Calculated properties

Calculations on AlGaAsSb [Pmm2] (-2.4% biaxial strain in the (001) plane) with r2SCAN yield a longest distance from Sb to its first shell of neighbours of 2.618 Å and a strain normal to the (001) plane of 2.109 %.